Computed values

formula & space group & system & method & net spin moment [Bohr magnetons per atom] \\
\hline
Hf2CrN3 & Immm & -0.75% (001) biaxial strain & OFR2 & 0.41 \\